Computed values

[vdW-DF2] HfFe4Al (F-43m, No. 216), two-up, two-down spin sequence: net magnetic moment = 0.0 μB per atom
[r2SCAN] HfAlNbN3 (P-3m1), P-3m1 order with 0% unlike pairs: volume = 10 Å³ per atom